Computed values

r2SCAN predicts that a Ga atom (bonded to 5 O; 3.25 Å from the defect) at an O vacancy (charge 0; the missing O was bonded to 3 Ga; nearest metals Ga at 1.7 Å, Ga at 1.7 Å, Ga at 2.1 Å, Ga at 3.1 Å and Ga at 3.2 Å) in glassy Ga$_2$O$_3$ (remark: not checked against measurements; a learned potential made the glass; with the core hole its sign may differ) has a Ga 1s binding energy shift without final-state effects, relative to the Ga average in the defect-free film of -0.19 eV and a defect-induced initial-state shift in the Ga 1s binding energy of the same atom of 0.08 eV. r2SCAN gives a Ga atom (bonded to 4 O; 2.66 Å from the defect) at an O vacancy holding two H (charge +2; as one H on metal and a hydroxyl; the missing O was bonded to 3 Ga; nearest metals Ga at 1.9 Å, Ga at 1.9 Å, Ga at 3.1 Å, Ga at 3.8 Å and Ga at 3.9 Å) in amorphous indium-gallium oxide (1:5 In:Ga) (remark: not checked against measurements; a learned potential made the glass; without the cell's charged background, about 0.2 eV higher per unit of positive charge; with the core hole its sign may differ) a Ga 1s binding energy shift without final-state effects, relative to the Ga average in the defect-free film of 0.58 eV and a defect-induced initial-state shift in the Ga 1s binding energy of the same atom of 0.08 eV. r2SCAN gives a Ga atom (bonded to 5 O; 3.69 Å from the defect) at an O vacancy (charge 0; the missing O was bonded to 2 Ga and 1 Zn; nearest metals Zn at 1.5 Å, Ga at 1.6 Å, Ga at 2.5 Å, Zn at 3.0 Å and Ga at 3.3 Å) in amorphous Ga-Zn oxide (Ga:Zn = 1:1) (remark: not checked against measurements; a learned potential made the glass; with the core hole its sign may differ) a Ga 1s binding energy shift without final-state effects, relative to the Ga average in the defect-free film of 0.34 eV and a defect-induced initial-state shift in the Ga 1s binding energy of the same atom of 0.18 eV. r2SCAN gives a Ga atom (bonded to 5 O; to 4 O without the defect; 3.66 Å from the defect) at an O vacancy holding one H (charge -1; as H on metal; the missing O was bonded to 1 In, 1 Ga and 1 Zn; nearest metals Ga at 1.7 Å, In at 2.0 Å, Zn at 2.2 Å, Ga at 3.2 Å and Ga at 3.7 Å) in non-crystalline In–Ga–Zn oxide with [In]:[Ga]:[Zn] = 1:4:1 (remark: not checked against measurements; a learned potential made the glass; metals trap two of the electrons, and in HSE06 such forms are almost never as stable as charge +1; without the cell's charged background, about 0.2 eV higher per unit of positive charge; with the core hole its sign may differ) a Ga 1s binding energy shift without final-state effects, relative to the Ga average in the defect-free film of 0.19 eV and a defect-induced initial-state shift in the Ga 1s binding energy of the same atom of -0.05 eV. r2SCAN gives a Ga atom (neighbours O at 1.87, 1.95, 2.00 and 2.02 Å; H at 1.69 Å; nearest metal Ga at 2.99 Å; 1.69 Å from the defect) at an O vacancy holding two H (charge 0; as two H on metals; the missing O was bonded to 2 Ga and 1 Zn; nearest metals Ga at 1.7 Å, Ga at 1.9 Å, Zn at 2.0 Å, Ga at 3.0 Å and Ga at 3.2 Å) in amorphous gallium-zinc oxide (5:1 Ga:Zn) (remark: not checked against measurements; a learned potential made the glass; with the core hole its sign may differ) a Ga 1s binding energy shift without final-state effects, relative to the Ga average in the defect-free film of -0.14 eV and a defect-induced initial-state shift in the Ga 1s binding energy of the same atom of -0.13 eV. r2SCAN predicts that a Ga atom (bonded to 4 O; 3.95 Å from the defect) at interstitial H (charge -1; as a hydroxyl; nearest metals Ga at 2.5 Å, Ga at 2.7 Å, Ga at 3.1 Å, Ga at 3.3 Å and Ga at 3.3 Å) in amorphous gallium-zinc oxide (2:1 Ga:Zn) (remark: not checked against measurements; a learned potential made the glass; metals trap two of the electrons; includes a lasting rearrangement of the glass; without the cell's charged background, about 0.2 eV higher per unit of positive charge; with the core hole its sign may differ) has a Ga 1s binding energy shift without final-state effects, relative to the Ga average in the defect-free film of -0.06 eV and a defect-induced initial-state shift in the Ga 1s binding energy of the same atom of -0.22 eV. r2SCAN predicts that a Ga atom (with a share of the trapped electrons; neighbours O at 1.85, 1.90 and 1.96 Å; nearest metal In at 2.70 Å; 1.51 Å from the defect) at an O vacancy (charge 0; the missing O was bonded to 1 In and 2 Ga; nearest metals Ga at 1.5 Å, In at 1.9 Å, Ga at 2.4 Å, In at 3.2 Å and Ga at 3.6 Å) in amorphous indium-gallium oxide (1:2 In:Ga) (remark: not checked against measurements; a learned potential made the glass; with the core hole its sign may differ) has a Ga 1s binding energy shift without final-state effects, relative to the Ga average in the defect-free film of 0.17 eV and a defect-induced initial-state shift in the Ga 1s binding energy of the same atom of 0.27 eV.